* Ba2MgZn2 (C2/c): r2SCAN resistivity times mean free path along worst axis 29.6 ×10⁻¹⁶ Ω m²
* YIrIn4Ga (No. 123): r2SCAN resistivity times mean free path along worst axis 22.9 ×10⁻¹⁶ Ω m²
* Ca2ZnAl2 (C2/m): r2SCAN resistivity times mean free path along worst axis 25.5 ×10⁻¹⁶ Ω m²
* DyRu4B4 (No. 142): r2SCAN resistivity times mean free path along worst axis 24.3 ×10⁻¹⁶ Ω m²
* MnIn4SnSe8 (No. 160): r2SCAN+rVV10 resistivity times mean free path along worst axis 113 ×10⁻¹⁶ Ω m², spin polarisation of current 47 %
* TiPd2Cu2 (No. 12): r2SCAN resistivity times mean free path along worst axis 15.6 ×10⁻¹⁶ Ω m²
* Zr3CoB7 (No. 63): r2SCAN resistivity times mean free path along worst axis 24.2 ×10⁻¹⁶ Ω m²
* BaAu2AlGe (No. 129): r2SCAN resistivity times mean free path along worst axis 23.0 ×10⁻¹⁶ Ω m²
* CaYRu2Si4 (No. 6): r2SCAN resistivity times mean free path along worst axis 56.8 ×10⁻¹⁶ Ω m²
* ordered Ta0.5Nb2.5Sn (No. 115): r2SCAN resistivity times mean free path along worst axis 12.9 ×10⁻¹⁶ Ω m²
* MgPt7Sn2P2 (No. 139): r2SCAN resistivity times mean free path along worst axis 24.8 ×10⁻¹⁶ Ω m²
* Ti4GePN2 (No. 187): r2SCAN resistivity times mean free path along worst axis 30.8 ×10⁻¹⁶ Ω m²